First-principles data

compound	symmetry	functional	result
rhombohedral Li3BaMnN3	R-3	HSE06	calculated least direct gap 2.28 eV
Zr3Ni4Ge4	Immm	r²SCAN	bulk modulus 167 GPa